| Formula | Symmetry | System | Theory | Density of states N(E) averaged over approximately E_F ± 0.4 eV [states/eV per atom] |
|---|---|---|---|---|
| rhombohedral Ag4Sn3Se8 | R-3m | -1.6% isotropic strain within the (11-20) plane | LDA | 0.321 |
| rhombohedral VS2 | R-3m | - | r2SCAN+rVV10 | 0.590 |
| hexagonal Mn2Ge | P6_3/mmc | without spin polarization | HSE12s | 0.729 |
| orthorhombic CrWB8 | Pmn2_1 | at p = 8 GPa | SG4 | 0.115 |